## Cd6S2Se3Te (Cm), -0.8% biaxial strain in the (001) plane
HSE06 hybrid DFT results
a-axis lattice constant: 15.89 Å
lattice constant b: 4.300 Å
unit-cell parameter c: 10.40 Å
mass density: 5.342 g/cm^3
avg. NN distance rNN: 2.607 Å
minimum first-shell distance around Se: 2.625 Å

## CuAg3Si2Se6 (P1), at 4 GPa
DFT (PBEsol) results
a-axis lattice constant: 6.678 Å
lattice constant b: 7.019 Å
unit-cell parameter c: 6.854 Å
mass density: 6.079 g/cm^3
avg. NN distance rNN: 2.336 Å
minimum first-shell distance around Si: 2.219 Å